Simulation summary

* Sn substituting for one Si atom at a depth of 1.5 Å in Si-terminated CoSi2(111): rev-vdW-DF2 (remark: this method missed its lab check on pure metals; the thin clean slab is slightly more stable with its upper planes slid; metastable, as the impurity lies lower away from the site) E_sub (Sn replacing Si, solid α-Sn and solid Si references) 1.75 eV, segregation energy ΔE_seg referenced to a like site 6.1 Å beneath the surface (negative values favour this site) 0.05 eV
* substitutional Sb atom in the topmost atomic layer of the stepped Rh(211) surface: RPBE on rescaled rev-vdW-DF2 geometries (remark: the same calculation in rev-vdW-DF2 missed its lab check on pure metals) substitutional impurity formation energy (μ_Sb set by gaseous SbH3 minus 3/2 H2, μ_Rh by bulk solid Rh) -3.47 eV, segregation energy ΔE_seg referenced to a like site 4.5 Å beneath the surface (negative values favour this site) -2.27 eV
* Hf in place of one Co atom 4.3 Å below the Co/Si-terminated CoSi(100) surface: RPBE on rescaled rev-vdW-DF2 geometries (remark: the same calculation in rev-vdW-DF2 missed its lab check on pure metals; the clean slab may be magnetic) formation energy of substitutional Hf on the Co site, referenced to solid Hf and ferromagnetic solid Co 2.55 eV
* substitutional Hf atom in the topmost atomic layer of the stepped Mo(321) surface: RPBE on rescaled rev-vdW-DF2 geometries (remark: the same calculation in rev-vdW-DF2 missed its lab check on pure metals) formation energy of substitutional Hf on the Mo site (referenced to the elemental solids) -0.85 eV, segregation energy ΔE_seg referenced to a like site 4.0 Å beneath the surface (negative values favour this site) -0.48 eV